Calculations on the Ga-Y pair (Ga_Al–Y_Al) in w-aluminum nitride (charge +1, spin 1/2, about C1 symmetry, nucleus: Al with 4 N at 1.85 to 1.95 Å, 1.95 Å from the atom with the most spin) with HSE06 (remark: the isotropic part lacks core polarization) yield a ²⁷Al isotropic hyperfine coupling constant of -20.9 MHz and a b(²⁷Al) = (A∥ − A_iso)/2 of 0.91 MHz.

Calculations on gaseous BCl(NMe2) (name: chloro(dimethylamido)boron) with binary-encounter-Bethe (BEB) theory on G0W0 levels//ωB97X-D3(BJ) (remark: this method missed its lab check) yield a peak total electron-impact ionisation cross-section of 13.6 Å².

With r2SCAN molecular dynamics, we obtain for one impact of a neutral 35 eV Ar atom on dimerized Si0.5Ge0.5(100) (2×1) with one Cl adsorbed on every dimer atom (incident normally, aim point 0.1 Å from the uppermost atom, Cl, path passing Cl 2.0 Å above the top at 0.10 Å and Ge at the top at 0.75 Å, slab at 0 K, at the instant the projectile feels the largest force) (remark: one trajectory, not a mean) a force experienced by the projectile of 53.0 eV/Å, an internuclear distance between the projectile and the closest Cl atom of 1.45 angstrom, a projectile position along the inward surface normal, with the highest host atom as zero of -3.27 angstrom and an E_kin,proj of 9.86 eV.

With r2SCAN+rVV10, we obtain for the band of the O-H stretch of weakly hydrogen-bonded OH bonded to Si (the lower in wavenumber of 2 such; 2 modes per cell) at the reacting site before the step O-HfCl3* + Me2NNH2 → O-HfCl2(NHNMe2)* + HCl (earlier: HfCl4 binds at O-H and loses Cl as HCl) on (101) surface of α-cristobalite SiO2 with 4.9 Q³ silanols/nm² (1.6 nm² per periodic cell) a mean internuclear distance r of the bonds taking part in the stretch of 0.968 angstrom, a Cartesian spring constant between the bonded atoms along the internuclear axis of 47.5 eV/Å² and a hydrogen-to-oxygen distance in the hydrogen bond of 2.36 angstrom.